* tetragonal UCo$_2$GeSi [I4mm]: r²SCAN net spin moment 0.06 μB/atom
* Ag(111) surface at a temperature of 300 °C and a pressure of 100 Pa: VASP (RPBE) (remark: counted from water less hydrogen) energy of adsorbed oxygen 2.21 eV
* trigonal Na$_3$ErCl$_6$ [P$\bar{3}$1c], element: Na, temperature: 600, vacancies: 2: PET-OMat corrected by r²SCAN+rVV10, by classical dynamics log10 Na self-diffusivity (or upper limit) in MD simulations with a DFT-corrected force field at T = 600 K and 2% Na-site vacancy concentration -6.35 cm²/s, log σ$_{ion}$ (or upper bound) for Na at T = 600 K and 2% Na-site vacancy concentration -1.60 log₁₀ of S/cm, Arrhenius activation energy of sodium diffusivity with 2% of sodium sites unoccupied from MD simulations using a DFT-corrected machine-learning potential 0.53 eV
* tetragonal InOCl [P4/nmm]: r²SCAN+rVV10 net spin moment 0.00 μB/atom
* YZn (B2) at Zn richness 0.8: our DFT code (PBE, five facets) percentage of {100} facets 14.7 %, average work function 3.32 eV, mean surface stress 0.856 N/m
* orthorhombic Cs$_2$Zn$_3$S$_4$ [C222]: r²SCAN+rVV10 E$_f$ -1.15 eV per atom
* cubic B$_4$AsP$_3$ [P$\bar{4}$3m]: r²SCAN average volume per atom 12.2 Å³/atom
* hexagonal ScRhP [P$\bar{6}$2m]: r²SCAN net spin moment 0.00 μB/atom